Calculated properties

Calculations on MgTe$_{2}$O$_{5}$ (Pnma, #62) with HSEsol yield a heat of formation of -1.52 eV atom⁻¹.
Calculations on LiCu$_{4}$FeO$_{8}$ (C2/m, #12) with r²SCAN yield a heat of formation of -0.94 eV atom⁻¹.